First-principles data

Q: What does DFT-LDA give for KScIn2Br6 (space group R3)?
A: The computed minimum vertical band gap is 2.240 eV.